triclinic C9H5N (P-1, #2), (001) biaxial strain, ε_∥ = +1.5%, ε_⊥ = 0 | r²SCAN+D3(BJ) | electron band mass: 2.19 m₀
monoclinic AcLaTl2Te3Se (C2/m, #12), (001) plane strained biaxially by -1% | HSE | electron band mass: 0.63 m₀
C18H12 (C2/c), at 0.5 GPa | LDA | electron band mass: 1.24 m₀
rhombohedral BaAl2HfO6 (R32, #155) | WC | electron band mass: 0.55 m₀
C12H28NiP2Se4 (P21/c), at 4.5 GPa | LDA | electron band mass: 1.95 m₀
hexagonal MgCdZnSe3 (P6_3mc, #186), pressurized to 3 GPa | GLLB-SC | electron band mass: 0.15 m₀
monoclinic SnS2O8 (C2/m, #12), pressurized to 2 GPa | r²SCAN+rVV10 | electron band mass: 0.69 m₀
trigonal MgCd4Zn3S8 (P3m1, #156), [0001] axis strained uniaxially by -0.8% | GGA-PBEsol | electron band mass: 0.15 m₀
trigonal Al2TeO6 (P-31m, #162), (11-20) plane strained biaxially by +1.5% | r²SCAN | electron band mass: 0.33 m₀
ZrTiGe2O8 (I-4), +2.4% biaxial strain in the (001) plane, other dimensions held | optB88-vdW (remark: doubtful) | electron band mass: 7.31 m₀
monoclinic C18H16S2 (P2_1/c, #14), pressurized to 3 GPa | r²SCAN+D3(BJ) (remark: doubtful: two programs disagree under rVV10) | electron band mass: 2.25 m₀
monoclinic RbZn2Br5 (C2, #5) | HSE | electron band mass: 0.38 m₀
BaSrZrTiO6 (F-43m), +3% uniaxial strain along [001] | r²SCAN | electron band mass: 0.67 m₀
tin monosulfide, atomically thin sheet, at the lattice parameters of SnSe | r²SCAN (remark: doubtful: it relaxed to a cell whose proportions differ from the given one's by over 8%) | electron band mass: 0.26 m₀
monoclinic Ag2HgSnSSe3 (Cm, #8) | HSE | electron band mass: 0.06 m₀
CsCl-type barium oxide (Pm-3m, #221) | LDA | electron band mass: 0.42 m₀; vs experiment: BaO (phase not stated): electron mass 0.86 m_e (500 to 700 K, polaron, Hall mobility)
triclinic Sr10N4SeS3 (P1, #1), (010) biaxial strain, ε_∥ = -3%, ε_⊥ = 0 | r²SCAN | electron band mass: 0.33 m₀
rhombohedral SrBiFeNbO6 (R3, #146) | r²SCAN | electron band mass: 1.42 m₀
MgCd2ZnSe4 (P1) | GGA-PBEsol | electron band mass: 0.10 m₀
cation-ordered orthorhombic zinc titanium nitride | GGA-PBEsol | electron band mass: 0.90 m₀
rhombohedral BaGeS2O8 (R-3m, #166) | r²SCAN (remark: doubtful) | electron band mass: 1.28 m₀
hexagonal RbPbP (P6_3mc, #186), at the lattice parameters of RbPbAs | rSCAN | electron band mass: 0.53 m₀
tetragonal AgAlSiTe4 (I-4, #82), [001] axis strained uniaxially by +2.4% | SCAN+rVV10 | electron band mass: 0.47 m₀
BaScSiF (P4/nmm) | GGA-PBEsol | electron band mass: 2.32 m₀
orthorhombic Ga4Al3P2As5 (Imm2, #44) | LAK | electron band mass: 0.29 m₀
trigonal In2Ga3Al3P8 (P3m1, #156) | r²SCAN (remark: doubtful) | electron band mass: 0.21 m₀
monoclinic C2H6Cd (P2_1/c, #14) | rVV10 | electron band mass: 0.89 m₀
tetragonal MgHgGe2P4 (I-4, #82), [001] axis strained uniaxially by +1.2% | r²SCAN | electron band mass: 0.12 m₀
TeO3 (Ama2) | r²SCAN+rVV10 | electron band mass: 0.51 m₀
rhombohedral SrPtCl6 (R-3m, #166), at the lattice parameters of SrPtBr6 | optB88-vdW (remark: doubtful) | electron band mass: 0.62 m₀
monoclinic ordered Sn1.5Si1.5N4 (C2, #5), [001] axis strained uniaxially by +0.5% | GGA-PBEsol | electron band mass: 0.25 m₀
Sr2As2O2S3 (C2/m) | GGA-PBEsol (remark: doubtful) | electron band mass: 0.38 m₀